According to PBE0-D3(BJ)//ωB97X-D3(BJ), SnCl$_4$ + SiCl$_2$ → Sn(SiCl$_3$)Cl$_3$ (insertion, gas phase) has a ΔH of reaction at 298 K of -197.8 kJ/mol.
At the CCSD(T)//PBE0-D3(BJ) level, the gas-phase reaction ZnCl(NEtMe) → ZnHCl + MeN=CHMe (remark: not checked against measurements) shows an enthalpy change of the reaction at 298 K of 87.4 kJ/mol.
At the ωB97M-V//ωB97X-D3(BJ) level, the gas-phase reaction MoOF4 + Si(OH)2(OSiH3)2 → Mo(OSi(OH)(OSiH3)2)(OH)F4 (second reactant: a molecular model of a geminal silanol; surface modeled: silica) (remark: not checked against measurements) shows a ΔH of reaction at 298 K of 16.4 kJ/mol, a ΔG$_{rxn}$ (100 °C, 1 bar) of 87.8 kJ/mol, a ΔG$_{rxn}$ (200 °C, 1 bar) of 107.7 kJ/mol, a ΔG$_{rxn}$ (300 °C, 1 bar) of 127.4 kJ/mol and a ΔG$_{rxn}$ (400 °C, 1 bar) of 147.0 kJ/mol.
At the r²SCAN-D4//ωB97X-D3(BJ) level, the gas-phase reaction Hf(CH3O)3Cp + Si(O)(OSiH3)2 → Hf(OSi(OSiH3)2(cyclo[CHCHCHCHCH]))(CH3O)3 (second reactant: a molecular model of a silanone, which is an Si=O; surface modeled: silica) (remark: not checked against measurements) shows a ΔH of reaction at 298 K of -245.9 kJ/mol.
According to r²SCAN-D4//ωB97X-D3(BJ), the ligand-exchange pathway from MoOCl$_3$ + Si$_2$H$_6$ to MoH(O)Cl$_2$ + SiH$_3$SiH$_2$Cl in the gas phase (remark: not checked against measurements) has a ΔH of reaction at 298 K of 12.7 kJ/mol.
According to r²SCAN-D4//ωB97X-D3(BJ), the gas-phase oxidative addition CuCp + H2 → CuH2Cp (remark: the same calculation in ωB97M-V missed its lab check on transition metals' reaction enthalpies; a species has a lower, rearranged form; a species is a high-lying triplet, not what would really form) has a ΔH of reaction at 298 K of 130.8 kJ/mol.
At the PBE0-D3(BJ)//ωB97X-D3(BJ) level, the ligand-exchange pathway from SiCl(CH$_3$)$_3$ + Al(CH$_3$)$_3$ to Si(CH$_3$)$_4$ + Al(CH$_3$)$_2$Cl in the gas phase (remark: not checked against measurements) shows a ΔH of reaction at 298 K of -59.9 kJ/mol.
At the r²SCAN-D4//ωB97X-D3(BJ) level, the gas-phase oxidative addition of CH$_3$OH to Ru(tmm)(CO)$_2$ to give RuH(CH$_3$O)(tmm)(CO)$_2$ (tmm: trimethylenemethane) (remark: the same calculation in ωB97M-V missed its lab check on transition metals' reaction enthalpies; a species has a lower, rearranged form) shows a ΔH of reaction at 298 K of 44.2 kJ/mol.
At the rev-vdW-DF2//PBE0-D3(BJ) level, the gas-phase reaction CH3CHCHN(CH3)CH3 → HN(CH3)2 + CH3CCH (remark: not checked against measurements) shows a molar reaction enthalpy at 298 K of 156.3 kJ/mol.
At the optB88-vdW//PBE0-D3(BJ) level, the gas-phase reaction H2O2 → H2 + O2 (remark: not checked against measurements) shows a molar reaction enthalpy at 298 K of 104.3 kJ/mol.
According to r²SCAN-D4//PBE0-D3(BJ), the gas-phase reaction CH2CCHC(CH2)OH → CH2CCHCCH + H2O (remark: not checked against measurements) has a molar reaction enthalpy at 298 K of 149.3 kJ/mol.
At the ωB97M(2)//PBE0-D3(BJ) level, the gas-phase reaction AlH2Br → AlH + HBr (remark: the same calculation in ωB97M-V missed its lab check) shows a molar reaction enthalpy at 298 K of 272.9 kJ/mol.
According to r²SCAN+rVV10//PBE0-D3(BJ), the gas-phase reaction Al(C2H5)2(MeCp) → AlH(C2H5)(MeCp) + C2H4 (remark: the same calculation in ωB97M-V missed its lab check) has a molar reaction enthalpy at 298 K of 119.8 kJ/mol.
According to PW6B95-D3(BJ)//ωB97X-D3(BJ), the gas-phase insertion Si(CH3)3(N(CH3)2) + SiF2 → CH3N(CH3)Si(CH3)2SiF2CH3 has a ΔH of reaction at 298 K of -133.4 kJ/mol.
At the r²SCAN-D4//PBE0-D3(BJ) level, the gas-phase reaction Hf(N(CH3)2)4 → HfH(N(CH3)2)3 + CH3NCH2 (remark: not checked against measurements) shows a molar reaction enthalpy at 298 K of 192.2 kJ/mol.
According to ωB97M-V//ωB97X-D3(BJ), the gas-phase silylation Nb(N(CH3)2)5 + SiH4 → Nb(N(CH3)2)4(SiH3) + HN(CH3)2 (remark: not checked against measurements) has a ΔH of reaction at 298 K of 51.9 kJ/mol, a ΔG$_{rxn}$ (100 °C, 1 bar) of 33.2 kJ/mol, a ΔG$_{rxn}$ (200 °C, 1 bar) of 28.6 kJ/mol, a ΔG$_{rxn}$ (300 °C, 1 bar) of 24.0 kJ/mol and a ΔG$_{rxn}$ (400 °C, 1 bar) of 19.6 kJ/mol.